Simulation summary

Compound & Space group & Case & Functional & Remark & Result \\
\hline
InS2Te & R-3m, #166 & (11-20) surface, 5.7 Å thick film & r2SCAN & - & average distance from each atom to its closest neighbor 2.549 Å; separation of the film's two opposite outermost atomic planes 3.875 Å; separation of the closest pair of atoms 2.492 Å \\
Mg2RuIn & P63/mmc & (0001) surface, 8.3 Å film & rMS-RPBEl & - & surface energy γ 0.9 J/m^2 \\
Ge11Sn & P31m, #157 & Si incorporated on the Ge sublattice (SiGe) (site 3 of 5), on 1 of 66 sublattice sites & r2SCAN & - & a-axis lattice constant 7.017 Å; unit-cell edge length c 6.677 Å; ⟨d⟩ from the doped site to its 4 NNs 2.477 Å; relative change in volume per atom -0.189 % \\
MgIr2O6 & P42/mnm & neutral Ir vacancy, 36-atom cell & HSEsol & - & density of states within about 0.4 eV of the Fermi energy 0.223 states/eV per atom \\
La2O & P4/mmm, #123 & C incorporated on the O sublattice (CO), on 1 of 8 sublattice sites & r2SCAN & - & density of states within about 0.4 eV of the Fermi energy 0.845 states/eV per atom \\
NbS6Sn2 & - & Sb incorporated on the Sn sublattice (SbSn) in a sheet, on 1 of 8 sublattice sites & HSEsol+SOC & doubtful & work function 6.2 eV \\
Ag3Al4CuPt2Rh2Ti4 & I-42m, #121 & - & r2SCAN+SOC & - & E_f -0.6 eV per atom \\
AlC2MgV4 & P-6m2, #187 & neutral antisite Al on the vanadium sublattice (Al_V) (site 1 of 2), 32-atom host supercell & PBEsol & - & density of states within about 0.4 eV of the Fermi energy 0.610 states/eV per atom \\